When substitutional defect Sb_Sn in an unsupported 1T-SnSe2 sheet one monolayer thick is calculated with rev-vdW-DF2 (remark: such values missed their lab check), the (+/0) charge transition level above the VBM is 0.10 eV, the (+/0) charge transition level below the CBM is 0.61 eV, the (+1/0) charge transition level relative to the vacuum level is -6.07 eV, the (0/-) charge transition level above the VBM is 0.64 eV, the (0/-) charge transition level below the CBM is 0.07 eV and the (0/-1) charge transition level relative to the vacuum level is -5.53 eV.
When the NiSi(010) surface step CH3CH2CH2CH2(ad) → CH3CH2CH2CH(ad) + H(ad) (Ni/Si-terminated, cell edges b < a < c) is calculated with r2SCAN+rVV10//rev-vdW-DF2 (remark: the same calculation in rev-vdW-DF2 missed its lab check), the barrier height from the adsorbed reactant to the transition state is 1.49 eV.
We ran DFT-HSE06 on oxygen vacancy in amorphous Ga–Zn–O (Ga:Zn = 2:1) (O coordination 2 Ga + 1 Zn, mean of 15 sites) (remark: a learned potential made the glass; not checked against measurements) and found that its lowest vacancy hopping barrier for a single hop in the +2 charge state is 0.90 eV.
We ran scalar-relativistic r2SCAN on a single gas-phase pair of neutral Ag and W atoms (lowest of the calculated electronic states) and found that its E(HOMO) at a distance of 0.4 Å is -5.01 eV, its E(HOMO) at a distance of 0.45 Å is -4.12 eV, its E(HOMO) at a distance of 0.5 Å is -3.74 eV, its E(HOMO) at a distance of 0.6 Å is -4.37 eV, its E(HOMO) at a distance of 0.7 Å is -4.36 eV and its E(HOMO) at a distance of 0.8 Å is -3.96 eV.
We ran r2SCAN ΔSCF on an Al_Si center in 4H-SiC in No. 186 (4H polytype, charge -1, on the Si site with 4 C at 1.89 to 1.90 Å, atom: C with 3 Si at 1.85 Å and 1 Al at 1.97 Å, 2.0 Å from the defect) (remark: such values missed their lab check) and found that its C 1s core-level shift relative to the same site in the perfect crystal is -1.07 eV, its ΔE_B(C 1s) relative to the perfect-crystal C site average is -1.05 eV, its initial-state contribution to the C 1s core-level shift relative to the same site in the perfect crystal is -1.10 eV and its final-state relaxation contribution to the C 1s BE shift from the perfect-lattice value at the same site is 0.03 eV.
When the etch step (*O)2Si(OH)2 + H2O(g) + NH3(g) → (*O)Si(OH)3 + *OH + NH3(g) (H2O breaking the Si-O back bond, with NH3 as the proton's relay) on SiO2(0001) (α-quartz, 9.7 geminal SiOH/nm²) (1.44 nm² surface cell) is calculated with r2SCAN+rVV10 (remark: not checked against measurements), the energy change on co-adsorbing the two unreacted molecules (negative means bound) is -1.17 eV, the net energy change from isolated reactants to isolated products is 0.47 eV, the energy of reaction for the most favourable site examined, with reactants and products at infinite separation is 0.04 eV and the ΔE (separated reactants → adsorbed products) is -0.05 eV.
When the elementary step RhCl2* + * → RhCl* + Cl* on Rh(211) is calculated with harmonic transition-state theory on rev-vdW-DF2 (remark: this method missed its lab check on barriers), the lg(k_fwd/s⁻¹) at 200 °C is 11.0, the lg(k_fwd/s⁻¹) at 300 °C is 11.3, the lg(k_fwd/s⁻¹) at 400 °C is 11.5 and the log10 of the backward rate constant in site⁻¹ s⁻¹ at 300 °C and unit coverages is 8.2.
When zinc blende GaN with Dy on 33.3% of the cation sites (stress-free, one quasi-random Ga32Dy16N48 cell) is calculated with r2SCAN+rVV10, the effective coordination number around Ga is 4.0, the d_mean(Ga), bond length is 1.973 Å, the effective coordination number around Dy is 4.0, the d_mean(Dy), bond length is 2.230 Å, the effective coordination number around N is 3.6 and the d_mean(N), bond length is 2.021 Å.
When a Zn_Ga center in alpha-Ga2O3 in No. 167 (charge state -1, free-carrier scattering neglected, defect concentration 1 × 10²⁰ cm⁻³, directionally averaged) is calculated with r2SCAN + T-matrix and Boltzmann transport (remark: this method missed its lab check on dopants that give free carriers; the defect's scattering is probably a little low), the phonon thermal conductivity at 300 K with defect-induced force-constant changes but no mass difference is 15.8 W/m-K.
We ran r2SCAN+rVV10 on the reaction Si-O + HF → Si-F + H-O of one molecule with one Si-O bond in amorphous SiOₓ with x = 1.75 (modelled as Si40O70) (at one 1.62 Å bond picked as typical, with the attacked Si bonded to 4 O, and the leaving O to 2 Si at an angle of 135° to the bond, before the molecule comes) (remark: the glass is a bond-switching model) and found that its Bader charge on the attacked Si atom is 3.27 e and its QTAIM charge of the leaving O atom is -1.63 e.
When a surface Si atom (bonded to 4 Si; 2.7 Å below the surface's top heavy atom; one of 8 alike) of F-terminated Si(100)-(2×1) (one F per dimer atom) is calculated with HSE06 ΔSCF on r2SCAN+rVV10 geometries, the Si 2p3/2 BE (vs. E_vac, one-point calibration to experiment) is 105.62 eV and the Si 2p3/2 CLS relative to the substrate component is -0.10 eV.
We ran r2SCAN on r2SCAN+rVV10 geometries on a surface N atom (bonded to 2 H and Si, and to Hf of the adsorbate; donating an H bond to N; level with the adsorbate-free surface's top heavy atom) beside intact adsorbed Hf(OEt)4 on (0001) face of beta-Si3N4 bearing 6.0 NH2 and 6.0 NH species per square nanometre (areal coverage of 0.67 per square nanometer) and found that its ground-state Bader charge of N is -1.65 e and its Q_Bader of N (final state, incl. core-hole charge) is -1.47 e.
We ran one-shot HSE06 on r2SCAN+rVV10 orbitals and geometries on a vacuum-separated ZrO2 (011) slab containing 8 cation planes and constructed from the antipolar orthorhombic structure (space group Pbca) (indexed in a 10.1 × 5.3 × 5.1 Å basis, double-sided H2O adsorption, 6 per side per 74 Å² cell) (remark: not checked against measurements; sensitive to the arrangement of H) and found that its ionisation potential shift relative to the clean slab (measured from the bulk valence band maximum, averaged over the two faces) is -0.84 eV.
We ran DFT-HSE06 on Nb3Au2 in No. 139 (structure optimized with r2SCAN) and found that its ρ₀λ product along a (constant mean free path approximation) is 11.2 ×10⁻¹⁶ Ω m², its (ρ₀λ)_c, constant mean free path is 19.6 ×10⁻¹⁶ Ω m² and its ρλ product (constant mean free path, from the direction-averaged conductivity) is 13.1 ×10⁻¹⁶ Ω m².
We ran HSE06 + Boltzmann transport with a constant mean free path on Pd3Ga7 in No. 229 (structure optimized with r2SCAN) (remark: not checked against measurements) and found that its [ρ(B) − ρ(0)]/ρ(0) (orbital, B ⊥ J, mean of three axes, Bλ = 100 T nm) is 3.4 %, its [ρ(B) − ρ(0)]/ρ(0) (orbital, B ⊥ J, mean of three axes, Bλ = 1000 T nm) is 65 %, its orbital Δρ_∥/ρ_0 averaged over three axes at Bℓ = 100 T·nm is 2.3 % and its orbital Δρ_∥/ρ_0 averaged over three axes at Bℓ = 1000 T·nm is 36 %.
When CH3CH2CH2CH3 adsorbed on Ru(0001) is calculated with detailed balance with unit sticking on rev-vdW-DF2 (remark: this method missed its lab check on binding energies), the log10 k_des (s⁻¹) at 200 °C is 10.2, the log10 k_des (s⁻¹) at 300 °C is 11.1 and the log10 k_des (s⁻¹) at 400 °C is 11.7.
When a Ga atom (bonded to 4 O at 1.81 to 1.89 Å) (the 3rd highest in coupling of 3 such) in amorphous InGaZnO4 of low density (5.24 g/cm³) (defect-free, quenched sample 1) is calculated with LAK on r2SCAN geometries (remark: such values missed their lab check; a learned potential made the glass), the ⁷¹Ga quadrupole coupling C_Q (eQV_zz/h) is -15.4 MHz.
We ran DFT-HSE06 on Se on O's site in monoclinic HfO2 in P21/c (on the O site with 4 Hf neighbours at a mean 2.20 Å, net spin 0 μB at charge +4 and 1 μB at charge +3, in a metastable form at charge +3) (remark: it has rearranged away from the named sites; one charge is never the lowest (negative U); such energies were too low in their lab check) and found that its photon energy of vertical emission on electron capture at charge +4, if radiative is 1.10 eV and its E_abs for electron photoemission to the conduction band from q = +3 (vertical) is 5.25 eV.
When a Cl_i center in Ni3Al in No. 221 (P_HCl = P_H2 = 1 bar, solid solution only, compounds not considered) is calculated with PBEsol on rescaled r2SCAN geometries (remark: not checked against measurements; run without spin, though r2SCAN would give the crystal moments; the small cell strains the interstitial, raising its energy), the log₁₀ c_eq (dissolved Cl atoms per host atom, T = 100 °C) is -66.0, the log₁₀ c_eq (dissolved Cl atoms per host atom, T = 400 °C) is -38.8 and the log₁₀ c_eq (dissolved Cl atoms per host atom, T = 800 °C) is -26.1.
We ran DFT-r2SCAN on an isolated [100] wire in vacuum, 1.51 nm in diameter, of Al in No. 225 (periodic cell of 45 atoms, current parallel to the wire, at 300 K) (remark: not checked against measurements) and found that its ballistic electrical conductance for a chemical potential shift of -0.2 eV is 27.4 G₀, its ballistic electrical conductance for a chemical potential shift of -0.1 eV is 27.7 G₀, its ballistic electrical conductance for a chemical potential shift of +0.1 eV is 28.7 G₀ and its ballistic electrical conductance for a chemical potential shift of +0.2 eV is 29.6 G₀.
We ran DFT-HSE06 on Hf on Ge's site in Ge4Se3S in P-1 (an ordered alloy, on the 2i site with 1 S + 2 Se neighbours at a mean 2.53 Å) (remark: a lower state may be missing; a further charge may be stable) and found that its highest stable charge state is 2 e and its q_min (lowest stable charge state) is 0.00 e.
We ran CCSD(T)//PBE0-D3(BJ) on the gas-phase reaction IrBr4 → IrBr3 + Br (remark: not checked against measurements; a ground state's spin is unsure; the program warned about an electronic state) and found that its bond dissociation enthalpy, ΔH_298 is 205.1 kJ/mol.
We ran DFT (LDA) on r-TiO2 (rutile phase) ((110) epilayer, biaxial strain +0.5%, SG Imma) (remark: not checked against measurements; its symmetry isn't settled) and found that its calculated energy gap is 1.83 eV.
When an As_O center in rock-salt MgO (charge-neutral paramagnetic centers with 1 unpaired electron, N_def = 1×10^20 cm^-3) is calculated with PBEsol (partly with r2SCAN force constants) + T-matrix and Boltzmann transport (remark: the same calculation in r2SCAN missed its lab check; leaves out scattering by the defect's spin or reorientation; sensitive to a small gap between the defect's levels), the average phonon-defect relaxation rate 1/τ at 2 THz, force-constant change only is 2.7 ns⁻¹, the average phonon-defect relaxation rate 1/τ at 3 THz, force-constant change only is 21 ns⁻¹, the average phonon-defect relaxation rate 1/τ at 4 THz, force-constant change only is 100 ns⁻¹, the average phonon-defect relaxation rate 1/τ at 6 THz, force-constant change only is 420 ns⁻¹, the average phonon-defect relaxation rate 1/τ at 8 THz, force-constant change only is 190 ns⁻¹ and the average phonon-defect relaxation rate 1/τ at 12 THz, force-constant change only is 280 ns⁻¹.